crystal, symmetry, theory, result
BaCo2Ga2, Fddd, r²SCAN, Ba 5d partial density of states at the Fermi level per eV per Ba atom 0.13; Co 3d partial density of states at the Fermi level per eV per Co atom 0.28; Ga 4s partial density of states at the Fermi level per eV per Ga atom 0.008; Ga 4p partial density of states at the Fermi level per eV per Ga atom 0.11
Mn2Si, P-62m, r²SCAN, Mn 3d partial density of states at the Fermi level per eV per Mn atom 0.40; Si 3p partial density of states at the Fermi level per eV per Si atom 0.14
Mn2Ga9, P21/c, r²SCAN, Mn 3d partial density of states at the Fermi level per eV per Mn atom 0.55; Ga 4s partial density of states at the Fermi level per eV per Ga atom 0.048; Ga 4p partial density of states at the Fermi level per eV per Ga atom 0.20
Ag5AuZn2, Pbam, r²SCAN, Ag 4d partial density of states at the Fermi level per eV per Ag atom 0.040; Au 5d partial density of states at the Fermi level per eV per Au atom 0.062; Zn 3d partial density of states at the Fermi level per eV per Zn atom 0.003